DFT results

At the DFT-HSE06 level, a Ga-on-Zn substitution (site 1 of 2) in ordered Cd<sub>0.25</sub>Zn<sub>0.75</sub>S (P-4m2, No. 115) (1/12 substitution) (remark: doubtful: it includes the strain energy of another functional's geometry) shows a ΔE<sub>sub</sub> of 1.82 eV. According to DFT-r2SCAN, a Pd-on-Ni substitution in Rb<sub>2</sub>Co<sub>2</sub>NiS<sub>4</sub> (Fmmm, No. 69) (1/4 substitution) has a ΔE<sub>sub</sub> of 0.15 eV. At the DFT-HSE06 level, Mn substituting for Ru in VRu2Ga (Fm-3m) (1 in 16) shows a ΔE<sub>sub</sub> of 2.57 eV. At the DFT-r2SCAN level, a Cd-on-Ga substitution (site 1 of 2) in BaGa<sub>4</sub>O<sub>7</sub> (Pmn2<sub>1</sub>, No. 31) (1/16 substitution) shows a ΔE<sub>sub</sub> of 4.69 eV. According to PET-OMAD-S (machine-learned potential), As substituting for P in TaCo2P2 (P-3m1) (1 in 12) has a ΔE<sub>sub</sub> of 1.31 eV. According to DFT-PBEsol, Fe substituting for Co in Zr2CoNiSb2 (Fdd2) (1 in 4) has a ΔE<sub>sub</sub> of -0.07 eV. At the N12 level, a Fe-on-Cu substitution (9-fold site) in Sc<sub>3</sub>Cu<sub>4</sub>Sn<sub>2</sub> (P31m, No. 157) (1/12 substitution) (remark: doubtful: it includes the strain energy of another functional's geometry) shows a ΔE<sub>sub</sub> of 1.09 eV. According to DFT-HSE06, Au substituting for Bi in rhombohedral BiFeO3 (R3c) (1 in 8) (remark: doubtful: it includes the strain energy of another functional's geometry) has a ΔE<sub>sub</sub> of 4.46 eV. According to DFT (LDA), a Te-on-Se substitution (3-fold site) in Co<sub>4</sub>InSe<sub>8</sub> (I-4m2, No. 119) (1/16 substitution) (remark: doubtful: it includes the strain energy of another functional's geometry) has a ΔE<sub>sub</sub> of 0.23 eV. According to DFT-PBEsol, a Bi-on-Sn substitution in Ta<sub>3</sub>Sn (P4/mmm, No. 123) (1/8 substitution) has a ΔE<sub>sub</sub> of 1.38 eV. At the rVV10 level, a Cl-on-Te substitution in Hf<sub>3</sub>S<sub>3</sub>Se<sub>2</sub>Te (P3m1, No. 156) (1/4 substitution) shows a ΔE<sub>sub</sub> of -1.45 eV. According to DFT (LDA), Cd substituting for In in In2SnTe (I-42d) (1 in 16) (remark: doubtful: it includes the strain energy of another functional's geometry) has a ΔE<sub>sub</sub> of 0.45 eV. According to MACE-MPA-0 (machine-learned potential), a W-on-Ti substitution in MAX-phase Ti<sub>2</sub>GaC (1/16 substitution) has a ΔE<sub>sub</sub> of 1.04 eV. At the DFT-HSE06 level, a C-on-N substitution (site 2 of 3) in In<sub>4</sub>N<sub>3</sub>P (Pm, No. 6) (1/12 substitution) (remark: doubtful: it includes the strain energy of another functional's geometry) shows a ΔE<sub>sub</sub> of 2.62 eV. According to r2SCAN+rVV10, Fe substituting for Li (site 1 of 3) in Li7TaO6 (R3) (1 in 28) (remark: doubtful: the run may have ended in a false, metastable or unconverged electronic or spin state) has a ΔE<sub>sub</sub> of 4.57 eV. According to SOGGA, a Te-on-Cu substitution (site 2 of 2) in enargite Cu<sub>3</sub>AsS<sub>4</sub> (1/12 substitution) (remark: doubtful: it includes the strain energy of another functional's geometry) has a ΔE<sub>sub</sub> of 2.32 eV. According to MACE-MPA-0 (machine-learned potential), an Al-on-Sn substitution in AuSnAs (P3m1, No. 156) (1/9 substitution) has a ΔE<sub>sub</sub> of 0.03 eV. According to BLYP, a Fe-on-Ni substitution in Ca<sub>3</sub>NiGa<sub>3</sub> (P-1, No. 2) (1/4 substitution) (remark: doubtful: it includes the strain energy of another functional's geometry) has a ΔE<sub>sub</sub> of 1.08 eV. At the DFT (LDA) level, P substituting for O (site 7 of 7) in CsHS2O7 (P-1) (1 in 28) (remark: doubtful: it includes the strain energy of another functional's geometry) shows a ΔE<sub>sub</sub> of 4.03 eV. According to DFT (LDA), a Te-on-S substitution (site 1 of 3) in orpiment (As<sub>2</sub>S<sub>3</sub>) (P2<sub>1</sub>/c, No. 14) (1/24 substitution) (remark: doubtful: it includes the strain energy of another functional's geometry) has a ΔE<sub>sub</sub> of 0.49 eV. According to DFT-PBEsol, a Te-on-Se substitution in Pt<sub>3</sub>Bi<sub>2</sub>Se<sub>2</sub> (I2<sub>1</sub>3, No. 199) (1/8 substitution) has a ΔE<sub>sub</sub> of 0.12 eV. At the DFT-HSE06 level, an I-on-Se substitution (site 1 of 8) in a sheet of ordered Hf<sub>0.5</sub>Ti<sub>0.5</sub>TaSe<sub>4</sub> (1/32 substitution) (remark: doubtful: it includes the strain energy of another functional's geometry) shows a ΔE<sub>sub</sub> of -0.26 eV. At the DFT-HSE06 level, a Sc-on-Ni substitution in Ni<sub>2</sub>B (I4/mcm, No. 140) (1/16 substitution) (remark: doubtful: it includes the strain energy of another functional's geometry) shows a ΔE<sub>sub</sub> of -0.80 eV. At the DFT (LDA) level, a Br-on-Te substitution (site 2 of 7) in HfPd<sub>3</sub>Te<sub>7</sub>Se (P3m1, No. 156) (1/21 substitution) (remark: doubtful: it includes the strain energy of another functional's geometry) shows a ΔE<sub>sub</sub> of -0.48 eV.